Computed values

According to DFT-r2SCAN, ReSi2 (space group I4/mmm) (no spin) has a formation enthalpy of -0.15 eV per atom. In experiments on ReSi2 (tetragonal, I4/mmm), the formation enthalpy is -90.4 kJ/mol (298 K, uncertainty 31.4 kJ/mol). According to r2SCAN+U+rVV10, CuGa2Si4O12 (space group P21) has a formation enthalpy of -2.57 eV per atom. At the DFT-r2SCAN level, HfW2O6 (space group P21/c) shows a formation enthalpy of -2.63 eV per atom. According to DFT-r2SCAN, MgTiRuPt (space group F-43m) has a formation enthalpy of -0.77 eV per atom. At the DFT-r2SCAN level, hexagonal barium aluminate (space group P63) shows a formation enthalpy of -3.33 eV per atom. Measurements on BaAl2O4 (hexagonal, P63) find a formation enthalpy of -2324.2 kJ/mol (298 K). At the DFT-r2SCAN level, BeZnSi2As4 (space group P2221) shows a formation enthalpy of -0.27 eV per atom. According to r2SCAN+rVV10, ordered Sn0.75Ge0.25S2 (space group P2/m) has a formation enthalpy of -0.45 eV per atom. According to DFT-PBEsol, CsSc9Se12 (space group P31m) has a formation enthalpy of -1.70 eV per atom.